First-principles data

cubic ZrHf3C4 in Pm-3m was studied in r2SCAN meta-GGA (remark: doubtful: it includes the strain energy of another functional's geometry), where its energy of mixing from ZrC and HfC in the Fm-3m structure equals 2.309 meV/atom.
cubic Zr3HfC4 in Pm-3m was studied in r2SCAN meta-GGA (remark: doubtful: it includes the strain energy of another functional's geometry), where its energy of mixing from ZrC and HfC in the Fm-3m structure equals 2.300 meV/atom.